compound & symmetry & case & experiment & method & remark & result \\
\hline
tetragonal NbO$_4$Ti & I$\bar{4}$m2, #119 & (1 0 0) slab, 7.9 Å film & - & DFT (PBE) & - & total magnetic moment per atom 0.00 μ_B/atom \\
Mn2Co3Ni3 & P-4m2 & Cu substituting for Ni (next to 4 Co, 4 Mn and 4 Ni), 8.33% Cu & - & DFT (PBE) & doubtful & net μ$_{spin}$ per cell 41.84 Bohr magnetons \\
Ta2PdS6 & C2/m & neutral Pd-on-Ta antisite, 27-atom cell, from the pure elements & - & rev-vdW-DF2 & doubtful: it includes the strain energy of another functional's geometry & ΔE$_f$ 4.49 eV \\
monoclinic CNTaW & Cm, #8 & - & - & DFT (PBEsol) & - & ρ 15.42 g/cc; average distance from each atom to its closest neighbor 2.185 Å; unit-cell edge length a 5.843 Å; lattice constant b 5.694 Å; unit-cell edge length c 5.839 Å; angle between the a and c axes of the conventional cell 119.9 ° \\
orthorhombic MoW$_2$ & Fmmm, #69 & (0 0 1) slab, 13.4 Å film & - & PW91 & - & electronic density of states near the Fermi level (within about 0.2 eV) 0.652 states/eV per atom \\
hexagonal MoPb$_2$ & P6$_2$22, #180 & (0001) slab, 7.6 Å film & - & r2SCAN meta-GGA & - & WF 4.18 eV \\
rhombohedral MgS$_3$SeZn$_3$ & R3m, #160 & (11$\bar{2}$0) slab, 5.9 Å film & - & DFT (PBE) & - & electron affinity 3.47 eV \\
diamond cubic Si & Fd-3m & - & a = 5.429 Å (diamond, 298 K) & DFT (PBE) & - & unit-cell edge length a 5.475 Å \\
orthorhombic Cd$_2$Mg$_3$O$_5$ & Immm, #71 & - & - & r2SCAN+D3(BJ)-ATM & - & theoretical bandgap 2.04 eV \\
orthorhombic NbS$_8$W$_3$ & Pmm2, #25 & neutral tungsten vacancy defect (site 2 of 3), 24-atom cell, from the pure elements & - & r2SCAN meta-GGA & doubtful: it includes the strain energy of another functional's geometry & ΔE$_f$ 5.36 eV \\
orthorhombic GeO$_4$Ti & Cmmm, #65 & - & - & revPBE & doubtful: it includes the strain energy of another functional's geometry & ΔH$_f$ -2.10 eV atom⁻¹ \\
orthorhombic AlCuIr & Pmmm, #47 & neutral aluminum vacancy defect, 24-atom cell & - & DFT (PBEsol) & - & electronic density of states near the Fermi level (within about 0.4 eV) 0.428 states/eV per atom \\
cubic Cu$_2$O & Pn$\bar{3}$m, #224 & (1 1 1) slab, 4.9 Å film & - & r2SCAN meta-GGA & - & average distance from each atom to its closest neighbor 1.831 Å; film thickness measured between the outermost atomic centers 3.908 Å; minimum atomic pair distance r$_{min}$ 1.809 Å \\
AlBNAs & Cm & Sn substituting for As, under -1.5% of biaxial strain in the (10-10) plane (on the ordered crystal's own axes), 25% Sn & - & DFT (PBEsol) & - & theoretical HOMO-LUMO energy gap ΔE$_{HL}$ 0.000 eV \\
β-B$_2$Mo & - & (11$\bar{2}$0) slab, 7.5 Å film & - & DFT-LDA & - & WF 5.25 eV \\
tetragonal As$_2$BaCuRu & I$\bar{4}$m2, #119 & (1 0 0) slab, 8.3 Å film & - & vdW-DF-cx & - & electronic density of states near the Fermi level (within about 0.2 eV) 0.609 states/eV per atom \\